optB86b-vdW on r²SCAN geometries run on cubic purple plague [Fm-3m], bismuth-on-gold substitution (remark: not checked against measurements) finished: heat of solution of bismuth (references: bulk Bi and bulk Au) = 2.81 eV
HSE06 ΔSCF on r²SCAN+rVV10 geometries run on (001)-oriented anatase TiO2 after surface hydroxylation (4.7 × 10¹⁴ terminal OH groups/cm²), O atom (bonded to H and C; accepting an H bond from O, donating 2 H bonds to O) of intact adsorbed acetylacetone (enol), adsorbed at a surface density of 0.78 × 10¹⁴ per cm² (remark: the real surface's full reconstruction is left out) finished: O 1s binding energy (referenced to the vacuum level of the adsorbate-free surface, calibrated to one measured line) = 539.06 eV, O 1s chemical shift referenced to the substrate's own O 1s line = 3.30 eV
DD-PBE0 on HSE06 geometries run on monoclinic ZrO2 [P21/c], Zn on Zr's site, charge -1, spin 1/2, about C1 symmetry, nucleus: O with 1 Zn at 2.00 Å and 2 Zr at 2.02 to 2.08 Å, 2.72 Å from the atom with the most spin (remark: this charge is never the stable one) finished: ¹⁷O isotropic hyperfine coupling constant = -9.29 MHz, anisotropic part b of the ¹⁷O hyperfine interaction (A∥ = a_iso + 2b) = -6.22 MHz, e²qQ/h for ¹⁷O = -1.86 MHz, Voronoi spin population of the atom = 0.035 electrons
HSE run on rutile SnO2 [P42/mnm], Au on Sn's site, charge -1, spin 1, about D2h symmetry, nucleus: O with 2 Sn at 2.02 Å and 1 Au at 2.16 Å, 2.16 Å from the atom with the most spin, mean of 4 alike (remark: the ground state is unsure) finished: ¹⁷O HFC principal value Aii (lowest in magnitude) = -35.2 MHz, ¹⁷O A-tensor eigenvalue of intermediate magnitude = -35.6 MHz, ¹⁷O principal hyperfine coupling constant (largest in magnitude) = -74.0 MHz, core correction A1c to the ¹⁷O Fermi-contact hyperfine coupling = 10.1 MHz
r²SCAN run on amorphous 3:1:1 indium-gallium-zinc oxide, In atom (neighbours O at 2.11, 2.13, 2.14, 2.20, 2.22 and 2.41 Å; nearest metal Ga at 2.96 Å), quenched, defect-free, sample ID 6 (remark: not checked against measurements; a learned potential made the glass) finished: In 1s binding energy shift in the initial-state approximation, relative to the In mean in the pristine film = -0.03 eV
HSE06-D3(BJ) on r²SCAN+rVV10 geometries run on parallel bilayer of CdI2-type ZnBr2 on GaSe in AbbA CaB stacking, anion positions in capital letters, lowest plane first, strained to remove the lattice mismatch (remark: not checked against measurements) finished: ΔV (top vacuum − bottom vacuum) = 80.3 mV
r²SCAN with half a core hole run on a-InZnO (In:Zn = 2:1), O atom (neighbours In at 2.09 Å (which has 5 O), In at 2.15 Å (6 O), In at 2.18 Å (5 O), In at 2.31 Å (6 O); 2.48 Å from the defect) at an O vacancy (charge +2; the missing O was bonded to 4 In; nearest metals In at 2.1 Å, In at 2.3 Å, In at 2.5 Å, In at 2.6 Å and In at 3.3 Å), spectrum broadened by 1 eV, photon energies calibrated using the experimental ZnO peak (remark: not checked against measurements; a learned potential made the glass) finished: O K-edge XANES peak height (absolute cross section, peak 1 of 3) = 1.00 Mb, oxygen K-edge photoabsorption cross section at peak 2 of 3 = 0.73 Mb, absolute height of the 3rd of 3 oxygen K-edge absorption peaks = 1.02 Mb
r²SCAN+rVV10 run on AsH3 adsorbed on hydroxylated monoclinic HfO2(-111), with 2.3 terminal OH, 2.3 bridging OH and 2.3 H2O per nm², coverage 0.76 per nm², intact finished: Q_Bader(adsorbate), net = 0.07 e, ΔE_vac on adsorption = -0.25 eV
HSE run on •Ge≡Ge3 defect near the Al2O3/Ge(001) interface, 0.7 Å into the Ge from interface 1, the upper (001) face of Ge against Al2O3, total charge 0, reaction: Ge-H → H in one of that atom's back bonds (remark: one path at one site in one model; not checked against measurements) finished: total-energy change from initial to final state = 0.56 eV
r²SCAN run on beta-gallium oxide, zinc–chlorine defect pair (Zn_Ga–Cl_O), defect charge 0, 3-fold O site (O–Ga 1.84–1.94 Å) and 4-fold Ga site (Ga–O 1.84–1.87 Å) (remark: such values missed their lab check) finished: initial-state O 1s core-level binding energy shift relative to the pristine crystal, averaged over 2 atoms at 2.3 Å from the defect center (lower value of 2 inequivalent site types at that distance) = -0.55 eV, initial-state chemical shift of the oxygen 1s binding energy, referenced to the perfect lattice, for the atom with the higher value of 2 distinct kinds lying 2.3 Å from the centre of the defect = -0.35 eV, O 1s ΔBE (initial state, defective minus perfect crystal, 2-atom average at 3.1 Å from the defect center) = -0.10 eV, O 1s ΔBE (initial state, defective minus perfect crystal, 2-atom average at 3.3 Å from the defect center) = 0.21 eV, O 1s XPS binding energy shift from the pristine host (initial-state approximation, one atom 3.8 Å away from the defect center) = 0.31 eV, O 1s BE shift vs. the defect-free crystal in the initial-state approximation (single atom 3.9 Å from the defect centre, 3rd highest in value of 3 environments at this distance) = -0.08 eV
RPBE//r²SCAN+rVV10 run on clean MgO(100), ligand transfer O* + PCl3 → O-PCl2* + Cl*, which hands Cl to a top Mg atom (originally bonded to 5 O), periodic surface cell, 1.41 nm² in area (remark: not checked against measurements) finished: adsorption energy of the unreacted molecule (negative = exothermic) = -0.45 eV, ΔE_rxn (separated reactants → product) = 0.00 eV
PBEsol ΔSCF on r²SCAN+rVV10 geometries run on clean TiN(100), surface Ti atom (bonded to 5 N and H; 0.1 Å below the adsorbate-free surface's top heavy atom; one of 2 alike) beside intact adsorbed SiH2, adsorbed at a surface density of 0.86 × 10¹⁴ per cm² (remark: its lab check passed, but had no case like this; its calibration, in a metal, may not carry over) finished: Ti 2p3/2 binding energy (referenced to the Fermi level, calibrated to one measured line) = 454.78 eV
r²SCAN on HSE06 geometries run on ordered Hf0.5Zr0.5O2 [Pc], silicon–gallium defect pair (Si_Hf–Ga_Hf), polar orthorhombic phase, Hf and Zr in alternate (001) planes, charge 0, spin 1/2, about C1 symmetry, nucleus: Ga with 4 O at 1.89 to 1.96 Å, part of the defect, 2.89 Å from the atom with the most spin (remark: a lower, rearranged state exists; the isotropic part lacks core polarization; in a test radical the isotropic part was over 25% off the all-electron value) finished: ⁶⁹Ga isotropic hyperfine coupling = -6.89 MHz, axial hyperfine coupling constant b of ⁶⁹Ga (with A∥ = a + 2b) = 0.38 MHz
r²SCAN+rVV10 run on β-Si3N4(0001) (OH: 6.0 nm⁻², NH: 6.0 nm⁻²), band of the O-H stretch of hydrogen-bonded OH bonded to Si (the higher in wavenumber of 2 such; 2 modes per cell) at the reacting site after the step O-H* + Hf(NMe2)4 → O-Hf(NMe2)3* + HNMe2, computational cell 1.5 nm² in area (remark: such values missed their lab check in r2SCAN+rVV10; the product may have lower forms; rough for a hydrogen-bonded group) finished: anharmonic wavenumber estimated from a Morse potential = 3298 cm^-1
CCSD(T)//ωB97X-D3(BJ) run on gaseous Fe(O2CH)2, name: bis(formato)iron (remark: not checked against measurements) finished: vertical IP = 9.28 eV, adiabatic IP = 8.72 eV, EA_ad (rearranged anion structure) = 1.07 eV, vertical detachment energy of the isomerized anion = 2.18 eV
harmonic transition-state theory on optB88-vdW//rev-vdW-DF2 run on reaction SiH3Cl* → SiH2Cl* + H* on Si-terminated MnP-type RhSi(011) (axes b < a < c) precovered with 4.4 PF3 per nm², slab area 1.58 × 10⁻¹⁴ cm² per cell (remark: the same calculation in rev-vdW-DF2 missed its lab check on clean surfaces' barriers) finished: log10(k_rev/s⁻¹) at 300 °C, per site at unit coverages = 7.6